CrAl4Si2 [Cmcm, orthorhombic]
functional: r2SCAN
volumetric mass density: 3.49 g cm⁻³
energy relative to competing phases: 187 meV/atom
cohesive energy per atom: 3.81 eV atom⁻¹
D(E_F): 0.44 per eV per atom

Hf2ON2 [P1, triclinic]
functional: r2SCAN+rVV10
volumetric mass density: 10.56 g cm⁻³
energy relative to competing phases: -6 meV/atom
cohesive energy per atom: 7.69 eV atom⁻¹